We ran DFT (PBEsol) on the (010) surface of Ni2GeSi (Pmn21) (5.3 Å film) and found that its electronic density of states near the Fermi level (within about 0.2 eV) is 0.641 states/eV per atom. When a Cd dopant on an In site in orthorhombic InAl2N3 (Cmc2_1, no. 36) (1 in every 6 substituted) is calculated with DFT (PBE), the total magnetic moment per cell is 0.999 μ_B and the highest spin moment of any atom is 0.240 μ_B.